Calculated properties

crystal	case	functional	remark	result
otherwise clean Si(001)-2×1, strained by −3.0% in its plane	reaction SiH2Cl* → SiHCl* + H* (decomposition of an adsorbed fragment; the group's H moves to a surface Si atom that is two bonds from its site, and its Si atom bonds to a surface Si atom that is two bonds from its site) at the two atoms of one dimer (Si-SiH2Cl and Si-Cl), 2.22 nm² cell	HSE06-D3(BJ)//r²SCAN+rVV10	r2SCAN+rVV10 missed its lab check on barriers; a state with two lone dangling bonds may have a lower, spin-polarized form; the saddle may be that of another motion	E<sub>act</sub> 1.20 eV; energy barrier of the reverse step 1.86 eV
amorphous SiO<sub>2</sub> with a surface Si-CH<sub>3</sub> density of 4.1 nm⁻²	etch step (*O)3Si(CH3) + HF(g) + HF(g) → (*O)3SiF + CH4(g) + HF(g) (HF replacing CH3, with a second HF as the proton's relay), Si center with bond distances of 1.62, 1.64 and 1.67 Å to O and 1.85 Å to C before reaction, 1.85 Å bond cleaved, 1.45 nm² simulation cell	rev-vdW-DF2//r²SCAN+rVV10	r2SCAN+rVV10 missed its lab check on barriers; may include the release of crowding strain; one patch of a glass that a learned potential made; one site of one small amorphous model	energy barrier from the adsorbed reactants to the transition state 2.22 eV; ΔE‡ measured from the separated reactants 1.34 eV; reverse activation barrier with respect to the adsorbed final state 3.28 eV